| crystal | case | functional | remark | isotropic hyperfine parameter a for In-115 [MHz] | ¹¹⁵In hyperfine interaction along the principal axis of weakest coupling [MHz] | principal hyperfine parameter Aii of ¹¹⁵In (second largest in magnitude) [MHz] | principal value of A(¹¹⁵In) with the largest magnitude [MHz] |
|---|---|---|---|---|---|---|---|
| amorphous InGaZnO4 | In atom (neighbours O at 2.08, 2.12, 2.21 and 2.23 Å; nearest metal Zn at 2.84 Å; 1.8 Å from the defect) with the most spin in its sphere at an O vacancy (charge +1; the missing O was bonded to 3 In and 1 Zn; nearest metals In at 1.8 Å, Zn at 1.9 Å, In at 2.5 Å, In at 2.6 Å and Ga at 3.5 Å) | r²SCAN | not checked against measurements; a learned potential made the glass; this method's Ga and In couplings were 30 to 70% too small in two measured radicals; the isotropic part lacks core polarization; this form is never the stable one in HSE06 | 2962 | 2864 | 2867 | 3155 |
| amorphous oxide with a metal composition of In:Ga:Zn = 4:1:1 | In atom (neighbours O at 2.05, 2.12, 2.14 and 2.32 Å; nearest metal Zn at 3.21 Å; 1.99 Å from the defect) with the most spin in its sphere at an O vacancy (charge +1; the missing O was bonded to 3 In and 1 Zn; nearest metals In at 2.0 Å, In at 2.3 Å, Zn at 2.4 Å, In at 2.4 Å and Zn at 3.2 Å) | r²SCAN | not checked against measurements; a learned potential made the glass; it may ionize in a larger cell; this method's Ga and In couplings were 30 to 70% too small in two measured radicals; the isotropic part lacks core polarization; this form is never the stable one in HSE06 | 2620 | 2548 | 2551 | 2760 |
| amorphous oxide with a metal composition of In:Ga:Zn = 2:1:1 | In atom (neighbours O at 2.03, 2.11, 2.13 and 2.38 Å; nearest metal In at 3.14 Å; 1.42 Å from the defect) with the most spin in its sphere at an O vacancy (charge +1; the missing O was bonded to 3 In and 1 Zn; nearest metals In at 1.4 Å, In at 2.5 Å, In at 2.6 Å, Zn at 2.6 Å and Zn at 3.6 Å) | LAK on r2SCAN geometries | not checked against measurements; a learned potential made the glass; it may ionize in a larger cell; the isotropic part lacks core polarization; this form is never the stable one in HSE06 | 4048 | 3987 | 3992 | 4165 |
| amorphous In-Zn oxide (In:Zn = 1:1) | In atom (neighbours O at 2.05, 2.06, 2.14, 2.23 and 2.25 Å; nearest metal Zn at 3.09 Å; 4.46 Å from the defect) at an O vacancy holding two H (charge +1; as two H on metals; the missing O was bonded to 2 In and 1 Zn; nearest metals Zn at 1.8 Å, In at 2.1 Å, In at 2.2 Å, In at 3.2 Å and In at 3.4 Å) | HSE06 on r2SCAN geometries | a learned potential made the glass; the structure isn't a minimum in HSE06; this method's Ga and In couplings were 30 to 70% too small in two measured radicals; the isotropic part lacks core polarization; this form is never the stable one in HSE06 | -44.0 | -42.7 | -44.5 | -44.8 |
| indium gallium oxide (amorphous, 1 In per 2 Ga) | In atom (neighbours O at 2.12, 2.16, 2.16, 2.17, 2.24 and 2.29 Å; nearest metal Ga at 3.16 Å; 5.08 Å from the defect) at an O vacancy (charge +1; the missing O was bonded to 2 In and 2 Ga; nearest metals Ga at 1.7 Å, In at 2.0 Å, In at 2.4 Å, Ga at 2.5 Å and Ga at 3.4 Å) | r²SCAN | not checked against measurements; a learned potential made the glass; this method's Ga and In couplings were 30 to 70% too small in two measured radicals; the isotropic part lacks core polarization; this form is never the stable one in HSE06 | 82.2 | 79.7 | 80.0 | 86.9 |
| indium zinc oxide (amorphous, 1 In per 2 Zn) | In atom (neighbours O at 2.09, 2.09, 2.10, 2.15 and 2.33 Å; nearest metal Zn at 3.11 Å; 4.37 Å from the defect) at an O vacancy (charge +1; the missing O was bonded to 4 In; nearest metals In at 1.9 Å, In at 2.0 Å, In at 2.5 Å, Zn at 2.9 Å and In at 3.0 Å) | r²SCAN | not checked against measurements; a learned potential made the glass; it may ionize in a larger cell; this method's Ga and In couplings were 30 to 70% too small in two measured radicals; the isotropic part lacks core polarization; this form is never the stable one in HSE06 | 38.8 | 38.1 | 38.3 | 39.8 |
| amorphous oxide with a metal composition of In:Ga:Zn = 1:3:6 | In atom (neighbours O at 2.04, 2.09, 2.11, 2.28 and 2.45 Å; nearest metal Ga at 2.90 Å; 3.59 Å from the defect) at an O vacancy (charge +1; the missing O was bonded to 1 In, 1 Ga and 1 Zn; nearest metals Ga at 2.1 Å, In at 2.1 Å, Zn at 2.5 Å, Zn at 3.2 Å and Ga at 3.4 Å) | HSE06 on r2SCAN geometries | not checked against measurements; a learned potential made the glass; this method's Ga and In couplings were 30 to 70% too small in two measured radicals; the isotropic part lacks core polarization; this form is never the stable one in HSE06 | 64.9 | 63.8 | 63.9 | 67.0 |
| amorphous oxide with a metal composition of In:Ga:Zn = 1:1:2 | In atom (neighbours O at 2.13, 2.13, 2.16, 2.17 and 2.21 Å; nearest metal Zn at 2.95 Å; 6.56 Å from the defect) at an O vacancy holding one H (charge 0; as H on metal; the missing O was bonded to 1 In and 2 Zn; nearest metals Zn at 1.8 Å, Zn at 2.2 Å, Zn at 2.8 Å, In at 3.0 Å and Zn at 3.3 Å) | HSE06 on r2SCAN geometries | not checked against measurements; a learned potential made the glass; it may ionize in a larger cell; this method's Ga and In couplings were 30 to 70% too small in two measured radicals; the isotropic part lacks core polarization; this form is never the stable one in HSE06 | 130 | 129 | 130 | 132 |
| amorphous oxide with a metal composition of In:Ga:Zn = 4:2:3 | In atom (neighbours O at 2.15, 2.15, 2.19, 2.23, 2.25 and 2.27 Å; nearest metal Zn at 3.03 Å; 4.32 Å from the defect) at an O vacancy (charge +1; the missing O was bonded to 1 In, 1 Ga and 1 Zn; nearest metals In at 1.5 Å, Zn at 2.1 Å, Zn at 2.8 Å, Ga at 3.2 Å and Ga at 3.4 Å) | HSE06 on r2SCAN geometries | not checked against measurements; a learned potential made the glass; this method's Ga and In couplings were 30 to 70% too small in two measured radicals; the isotropic part lacks core polarization; this form is never the stable one in HSE06 | 59.6 | 58.7 | 59.3 | 60.9 |
| indium gallium oxide (amorphous, 2 In per 1 Ga) | In atom (neighbours O at 2.12, 2.12, 2.16, 2.24, 2.27 and 2.38 Å; nearest metal In at 3.18 Å; 6.56 Å from the defect) at an O vacancy holding one H (charge 0; as H on metal; the missing O was bonded to 2 In and 1 Ga; nearest metals Ga at 1.9 Å, In at 2.2 Å, In at 2.3 Å, In at 3.4 Å and In at 3.5 Å) | LAK on r2SCAN geometries | not checked against measurements; a learned potential made the glass; the isotropic part lacks core polarization; this form is never the stable one in HSE06 | 56.4 | 54.5 | 54.6 | 60.1 |
| amorphous oxide with a metal composition of In:Ga:Zn = 5:1:6 | In atom (neighbours O at 2.09, 2.24, 2.26, 2.31 and 2.36 Å; nearest metal In at 3.26 Å; 2.0 Å from the defect) with the most spin in its sphere at an O vacancy (charge +1; the missing O was bonded to 2 In and 2 Zn; nearest metals In at 2.0 Å, Zn at 2.0 Å, In at 2.5 Å, Zn at 2.7 Å and Zn at 3.1 Å) | HSE06 on r2SCAN geometries | not checked against measurements; a learned potential made the glass; it may ionize in a larger cell; this method's Ga and In couplings were 30 to 70% too small in two measured radicals; the isotropic part lacks core polarization; this form is never the stable one in HSE06 | 3305 | 3253 | 3253 | 3408 |
| amorphous oxide with a metal composition of In:Ga:Zn = 2:1:3 | In atom (neighbours O at 2.07, 2.09 and 2.12 Å; nearest metal In at 3.22 Å; 1.4 Å from the defect) with the most spin in its sphere at an O vacancy (charge +1; the missing O was bonded to 1 In and 2 Zn; nearest metals In at 1.4 Å, Zn at 2.5 Å, Zn at 2.8 Å, In at 3.0 Å and Zn at 3.2 Å) | LAK on r2SCAN geometries | not checked against measurements; a learned potential made the glass; the isotropic part lacks core polarization; this form is never the stable one in HSE06 | 4194 | 4094 | 4095 | 4394 |
| amorphous In2O3 | In atom (neighbours O at 2.07, 2.14, 2.24, 2.24, 2.26 and 2.33 Å; nearest metal In at 3.20 Å; 5.22 Å from the defect) at an O vacancy (charge +1; the missing O was bonded to 3 In; nearest metals In at 2.0 Å, In at 2.1 Å, In at 2.5 Å, In at 3.4 Å and In at 3.7 Å) | r²SCAN | not checked against measurements; a learned potential made the glass; this method's Ga and In couplings were 30 to 70% too small in two measured radicals; the isotropic part lacks core polarization; this form is never the stable one in HSE06 | 56.6 | 54.9 | 55.1 | 59.9 |
| amorphous oxide with a metal composition of In:Ga:Zn = 2:3:1 | In atom (neighbours O at 2.12, 2.16, 2.20, 2.27 and 2.45 Å; nearest metal Ga at 3.15 Å; 2.01 Å from the defect) with the most spin in its sphere at an O vacancy (charge +1; the missing O was bonded to 2 In and 2 Ga; nearest metals In at 2.0 Å, In at 2.4 Å, Ga at 2.4 Å, Ga at 2.7 Å and Zn at 3.1 Å) | LAK on r2SCAN geometries | not checked against measurements; a learned potential made the glass; it may ionize in a larger cell; the isotropic part lacks core polarization; this form is never the stable one in HSE06 | 3102 | 3029 | 3033 | 3245 |
| indium zinc oxide (amorphous, 2 In per 1 Zn) | In atom (neighbours O at 2.14, 2.15, 2.15, 2.15, 2.19 and 2.23 Å; nearest metal Zn at 2.88 Å; 4.49 Å from the defect) at interstitial H (charge 0; as H on metal; nearest metals Zn at 1.7 Å, In at 2.1 Å, Zn at 3.0 Å, Zn at 3.3 Å and In at 3.4 Å) | r²SCAN | a learned potential made the glass; the structure isn't a minimum in HSE06; this method's Ga and In couplings were 30 to 70% too small in two measured radicals; the isotropic part lacks core polarization; this form is never the stable one in HSE06 | -29.0 | -26.5 | -30.1 | -30.5 |
| amorphous In-Ga-Zn oxide (In:Ga:Zn = 3:1:2) | In atom (neighbours O at 2.11, 2.11, 2.14, 2.17 and 2.19 Å; H at 2.40 Å; nearest metal In at 3.16 Å; 2.4 Å from the defect) at interstitial H (charge 0; as H on metal; nearest metals In at 2.4 Å, Zn at 2.7 Å, Zn at 2.8 Å, Zn at 3.0 Å and In at 3.1 Å) | LAK on r2SCAN geometries | a learned potential made the glass; the structure isn't a minimum in HSE06; the isotropic part lacks core polarization; this form is never the stable one in HSE06 | -190 | -186 | -190 | -194 |